Calculated properties

ordered CdS$_{0.6}$Se$_{0.4}$ (I$\bar{4}$m2), -1% uniaxial deformation along [001] by SevenNet-l3i5 (machine-learned potential) → strain-induced change in total energy 0.206 meV/atom, stress along the uniaxial loading direction (positive for tension) -0.233 GPa
1T-PtS$_{2}$, (10$\bar{1}$0)-plane biaxial strain: -1.5% by DFT-LDA → strain-induced change in total energy 3.914 meV/atom, avg. in-plane stress (+ = tension) -2.424 GPa
RbIn$_{2}$TlSe$_{4}$ (P$\bar{6}$m2), (10$\bar{1}$0)-plane biaxial strain: +1% by GGA-PBEsol → strain-induced change in total energy 1.187 meV/atom, avg. in-plane stress (+ = tension) 0.692 GPa
ordered Mg$_{0.25}$Cd$_{0.75}$S$_{0.75}$Se$_{0.25}$ (P3m1), (0001)-plane biaxial strain: +1.2% by PET-MAD-S 1.6 (machine-learned potential) → strain-induced change in total energy 1.985 meV/atom, avg. in-plane stress (+ = tension) 1.037 GPa
HfO$_{2}$ (P4$_{2}$/nmc), (100) biaxial strain, ε$_{∥}$ = +2.4%, ε$_{⊥}$ = 0 by PET-MAD-S 1.6+D3(BJ) (machine-learned potential) → strain-induced change in total energy 16.48 meV/atom, avg. in-plane stress (+ = tension) 9.136 GPa
ordered CaCuP$_{0.5}$As$_{0.5}$ (P$\bar{6}$m2), [1$\bar{1}$00] axis strained by +1.6%, remaining dimensions unchanged by r²SCAN → strain-induced change in total energy 2.687 meV/atom, stress along the uniaxial loading direction (positive for tension) 2.828 GPa
hcp Ir (P63/mmc), +3.6% biaxial strain in the (11-20) plane by MEAM (force field) → strain-induced change in total energy 80.90 meV/atom, avg. in-plane stress (+ = tension) 23.91 GPa
barium hexafluorostannate (R-3m), uniaxial strain ε = -1% along [11-20] by r2SCAN+SOC → strain-induced change in total energy 0.356 meV/atom, stress along the uniaxial loading direction (positive for tension) -0.761 GPa